DFT results

SiAs2Se5 (P21/m) was studied in r2SCAN+rVV10, where its net magnetic moment equals 0.00 μB/atom.

Within HSE06, Pd3TiO5 (P2/m) is found to have a net magnetic moment of 0.00 μB/atom.

Within r2SCAN+U, LiCuMn2O4 (C2/m) is found to have a net magnetic moment of 0.00 μB/atom.

Within r2SCAN, BaSb2O6 (P-31m) is found to have a net magnetic moment of 0.00 μB/atom.

Within rev-vdW-DF2, Si5C2F12 (P-43m) is found to have a net magnetic moment of 0.00 μB/atom.

YAu3O3 (C2/m) was studied in r2SCAN, where its net magnetic moment equals 0.00 μB/atom.

MnGeSi2N5 (P2_1/m) was studied in r2SCAN+rVV10, where its net magnetic moment equals 0.00 μB/atom.

CoInO2(TeO3) (P21/c) was studied in r2SCAN+U+rVV10, where its net magnetic moment equals 0.00 μB/atom.